## K at the Σ7 (321)[-111] symmetric tilt grain boundary in fcc Au, one solute atom per 0.95 nm²
r2SCAN results
remark: not checked against measurements
solute energy at the most stable free-surface site on either side of the fracture, relative to substitutional solution in bulk Au (negative = segregates): -2.82 eV